Computed values

formula, symmetry, system, functional, remark, isotropic hyperfine parameter a for ¹⁷O [MHz], ¹⁷O anisotropic hfi parameter (A∥ − a)/2 [MHz], oxygen-17 quadrupole coupling constant (QCC) [MHz], local spin population from Voronoi analysis [electrons]
cubic Y2O3, Ia-3, "N substitutional on O neighboring H at an interstitial site, charge +1, spin 1/2, about C1 symmetry, nucleus: O with 4 Y at 2.30 to 2.34 Å, 2.72 Å from the atom with the most spin", DD-PBE0 on HSE06 geometries, this charge is never the stable one, -20.3, -18.7, -1.98, 0.111